Calculated properties

r2SCAN meta-GGA gives LaMnON [R-3m, no. 166] a net spin moment of 0.00 Bohr magnetons per atom.